With HSE06 on r2SCAN+rVV10 geometries, we obtain for Lu-doped wurtzite AlN with Lu on 8.33% of cation sites ((0001)-oriented film at 0% epitaxial strain, biaxial, one Al44Lu4N48 special quasirandom structure, uniform switching through the hexagonal layered (h-BN-type) phase) a calculated Eg (at the transition state) of 4.04 eV. With HSE06 on r2SCAN+rVV10 geometries, we obtain for Cd-doped wurtzite ZnO with Cd on 50% of cation sites (stress-free, Zn24Cd24O48 SQS supercell, one configuration) (remark: this method missed its lab check) a calculated Eg (counting any defect levels) of 1.60 eV. Calculations on polar Pca2₁ Hf0.5Zr0.5O2 containing Ca on 3.12% of cation sites together with compensating O-site vacancies on 1.56% of O sites (Zr16Hf15CaO63 SQS (one configuration), (111) film strained biaxially by -1%, collective polarization reversal with role reversal of polar and spacer layers) with HSE06 on r2SCAN+rVV10 geometries yield a calculated Eg (at the transition state) of 5.40 eV. With HSE06 on r2SCAN+rVV10 geometries, we obtain for 4 ML WS2 with layer sequence (AbA)(BcB)(CaC)(BcB) (registry given bottom first, anions in caps) (remark: not checked against measurements) a calculated Eg of 1.68 eV.